Simulation summary

Within MACE-MPA-0+D3(BJ) (machine-learned potential), ordered In0.5Al0.5Sb in P-4m2, #115 (under 2 GPa) is found to have a volume of 30.5 Å³ per atom.